First-principles data

compound & symmetry & theory & elastic Debye temperature [K] \\
\hline
LaAc & P4/mmm & PBEsol & 157.3 \\